Calculated properties

According to TASK, copper magnesium indium sulfide (CuMg₂InS₄) (space group Pmn2₁, orthorhombic) has a calculated difference between the minimum direct gap and the fundamental gap with the TASK functional of 0.00 eV.
According to TASK, wurtzite-derived BeSiN₂ has a calculated difference between the minimum direct gap and the fundamental gap with the TASK functional of 0.16 eV.
According to TASK, Li3YAs2 (space group P-3m1) has a calculated difference between the minimum direct gap and the fundamental gap with the TASK functional of 1.10 eV.
At the TASK level, beryllium phosphide (BeP₂) (space group C2/c, monoclinic) shows a calculated difference between the minimum direct gap and the fundamental gap with the TASK functional of 0.13 eV.
At the TASK level, strontium magnesium tungsten oxide (Sr₂MgWO₆) (space group I4/m, tetragonal) shows a calculated difference between the minimum direct gap and the fundamental gap with the TASK functional of 0.02 eV.
At the TASK level, TiSi₂O₆ (space group P4₂/mnm, tetragonal) shows a calculated difference between the minimum direct gap and the fundamental gap with the TASK functional of 0.00 eV.
At the TASK level, hafnium tin oxide (HfSnO₄) (space group Cmmm, orthorhombic) shows a calculated difference between the minimum direct gap and the fundamental gap with the TASK functional of 0.00 eV.
According to TASK, barium platinum arsenide (BaPt₄As₆) (space group C2/c, monoclinic) has a calculated difference between the minimum direct gap and the fundamental gap with the TASK functional of 0.06 eV.
According to TASK, ordered Mg₀.₈Cd₀.₂S (space group I4̄m2, tetragonal) has a calculated difference between the minimum direct gap and the fundamental gap with the TASK functional of 0.00 eV.
According to TASK, β-GaS (space group P63/mmc) has a calculated difference between the minimum direct gap and the fundamental gap with the TASK functional of 0.49 eV.
At the TASK level, Sc₂TeO₆ (space group P321, trigonal) shows a calculated difference between the minimum direct gap and the fundamental gap with the TASK functional of 0.11 eV.
At the TASK level, InSiAs (space group Imm2, orthorhombic) shows a calculated difference between the minimum direct gap and the fundamental gap with the TASK functional of 0.11 eV.
At the TASK level, ordered CdSe₀.₅S₀.₅ (space group Pna2₁, orthorhombic) shows a calculated difference between the minimum direct gap and the fundamental gap with the TASK functional of 0.00 eV.
At the TASK level, Cs3Ag3As2 (space group R-3m) shows a calculated difference between the minimum direct gap and the fundamental gap with the TASK functional of 0.24 eV.
According to TASK, AsPO₅ (space group P2₁2₁2₁, orthorhombic) has a calculated difference between the minimum direct gap and the fundamental gap with the TASK functional of 0.03 eV.
At the TASK level, copper tungsten selenide (Cu₂WSe₄) (space group I4̄2m, tetragonal) shows a calculated difference between the minimum direct gap and the fundamental gap with the TASK functional of 0.15 eV.
At the TASK level, strontium calcium germanide (SrCaGe) (space group Pnma, orthorhombic) shows a calculated difference between the minimum direct gap and the fundamental gap with the TASK functional of 0.00 eV.
According to TASK, Cu₂InAlSeS₃ (space group P1, triclinic) has a calculated difference between the minimum direct gap and the fundamental gap with the TASK functional of 0.00 eV.
At the TASK level, Ho3GaS6 (space group Cmc21) (remark: 4f levels left out) shows a calculated difference between the minimum direct gap and the fundamental gap with the TASK functional of 0.05 eV.
At the TASK level, zirconium tin oxide (ZrSnO₄) (space group P2/c, monoclinic) shows a calculated difference between the minimum direct gap and the fundamental gap with the TASK functional of 0.19 eV.
At the TASK level, Zn2GeSiAs4 (space group I-4) shows a calculated difference between the minimum direct gap and the fundamental gap with the TASK functional of 0.22 eV.
According to TASK, wurtzite LaN (space group P63mc) has a calculated difference between the minimum direct gap and the fundamental gap with the TASK functional of 0.00 eV.
According to TASK, Mg₃Si₉B₃₆C (space group R3m, rhombohedral) has a calculated difference between the minimum direct gap and the fundamental gap with the TASK functional of 0.00 eV.
According to TASK, KZnPO₄ (space group Pna2₁, orthorhombic) has a calculated difference between the minimum direct gap and the fundamental gap with the TASK functional of 0.00 eV.